Simulation summary

low-cristobalite SiO₂(101) carrying 4.9 single silanol (≡Si–OH) sites per nm², etch step (*O)ZrF3 + HCl(g) → *OH + ZrClF3(g) (HCl breaking the last Zr-O back bond; once the site has reacted with 2 HF; Zr in place of the reacting Si atom; the site also has a dative bond to *OH), 1.63 nm² cell / r²SCAN+rVV10 / ZPE(TS) − ZPE(adsorbed reactant) 0.06 eV / ZPE(TS) − ZPE(separated reactants) 0.13 eV / zero-point energy correction to the adsorption energy prior to reaction 0.07 eV / zero-point energy correction to the reaction energy from separated reactants to separated products 0.09 eV
otherwise H-passivated Si(001)-(2 × 1) surface, reaction CH3* + H* → CH4(g) (recombinative desorption) at facing atoms of two dimer rows (Si-CH3 and Si-H), 2.36 nm² cell / r²SCAN+rVV10 / zero-point correction to the activation barrier -0.07 eV / change in zero-point energy on reaction to the separated products 0.02 eV
β-ZrF₄ (100) surface, ligand transfer F* + CH3OH → OCH3* + HF, which hands OCH3 to a top Zr atom (originally bonded to 6 F), 1.54 nm² cell / r²SCAN+rVV10 (remark: the saddle may be that of another motion) / zero-point vibrational energy correction to the barrier from the adsorbed state -0.10 eV / zero-point correction to the apparent activation barrier, measured from the separated reactants 0.00 eV
LiF surface with (100) orientation, ligand transfer F* + Si(CH3)3(OCH3) → OCH3* + SiF(CH3)3, which hands OCH3 to a top Li atom (originally bonded to 5 F), 1.18 nm² cell / r²SCAN+rVV10 / zero-point vibrational energy correction to the barrier from the adsorbed state 0.01 eV / zero-point correction to the apparent activation barrier, measured from the separated reactants 0.00 eV / ZPE correction to the adsorption energy before reaction -0.01 eV
bare Ge(111)-(2×2) surface with adatoms, reaction Si4H10(g) → Si2H5* + Si2H5* (dissociative adsorption; Si2H5 goes to the Ge rest atom and Si2H5 to the Ge adatom) at an adatom and the nearest rest atom (bare Ge and bare Ge), 1.66 nm² cell / r²SCAN+rVV10 / zero-point correction to Ea from the adsorbed state -0.03 eV / ΔZPE of the transition state relative to the separated reactants -0.04 eV / ZPE correction to the adsorption energy of the unreacted adsorbed state 0.00 eV / ZPE correction to the reaction energy, separated reactants → product 0.02 eV
β-Si3N4(0001) with 6.0 NH2 and 6.0 NH per nm², reaction NH2* + H2O2 → OOH* + NH3 (surface group's replacement), 1.50 nm² cell / r²SCAN+rVV10 (remark: the saddle covers only part of the step) / ΔE_ZPE for the forward barrier from the adsorbed state 0.00 eV / zero-point energy of the transition state relative to that of the isolated reactants 0.08 eV
amorphous InGaZnO4 with 6.9 OH per nm², reaction O-H* + O-TaCl4* → (O)2TaCl3* + HCl (later ligand exchange; following O-H* + TaCl5 → O-TaCl4* + HCl; the grafted Ta is bonded to one O and one OH of the surface), 1.16 nm² cell / r²SCAN+rVV10 (remark: one patch of a glass that a learned potential made) / zero-point correction to the activation barrier -0.15 eV / change in zero-point energy on reaction to the separated products -0.15 eV
LaF₃ surface with (0001) orientation, ligand transfer F* + BCl3 → Cl* + BFCl2, which hands Cl to a top La atom (originally bonded to 9 F; already with 2 Cl in place of as many F), 1.33 nm² cell / r²SCAN+rVV10 (remark: other bonds change too; the saddle may be that of another motion) / zero-point vibrational energy correction to the barrier from the adsorbed state 0.00 eV / zero-point correction to the apparent activation barrier, measured from the separated reactants 0.04 eV
HfF4(100), ligand transfer F* + Al(CH3)3 → CH3* + AlF(CH3)2, which hands CH3 to a top Hf atom (originally bonded to 6 F; already with 1 CH3 in place of as many F), 1.52 nm² cell / r²SCAN+rVV10 (remark: the saddle may be that of another motion) / zero-point vibrational energy correction to the barrier from the adsorbed state -0.05 eV / zero-point correction to the apparent activation barrier, measured from the separated reactants 0.00 eV
Ta(110) with 0.8×10¹⁴ cm⁻² Cl adsorbed on the terrace, etch step *TaO + *Cl → TaOCl(g) (the Ta is an adatom, and takes Cl from the terrace), 1.23 nm² cell / r²SCAN+rVV10 / ZPE(TS) − ZPE(IS), with IS the start of the reaction path -0.01 eV
LaCl3(10-10), ligand transfer Cl* + H(Me2amd) → Me2amd* + HCl (Me2amd = N,N'-dimethylacetamidinate), which hands Me2amd to a top La atom (originally bonded to 8 Cl), 1.96 nm² cell / r²SCAN+rVV10 / zero-point vibrational energy correction to the barrier from the adsorbed state -0.20 eV / zero-point correction to the apparent activation barrier, measured from the separated reactants -0.10 eV / ZPE correction to the adsorption energy before reaction 0.1 eV / zero-point energy correction to the reaction energy, from separated reactants to separated products -0.12 eV
hydroxylated α-Al₂O₃(0001) slab carrying 15.3 bridging OH groups per square nanometre, reaction O-H* + (O)2Ta(NMe2)3* → (O)3Ta(NMe2)2* + HNMe2 (later ligand exchange; following O-H* + Ta(NMe2)5 → O-Ta(NMe2)4* + HNMe2 and then O-H* + O-Ta(NMe2)4* → (O)2Ta(NMe2)3* + HNMe2; the grafted Ta is bonded to two O and one OH of the surface), 1.37 nm² cell / r²SCAN+rVV10 / zero-point correction to the activation barrier -0.08 eV / change in zero-point energy on reaction to the separated products -0.05 eV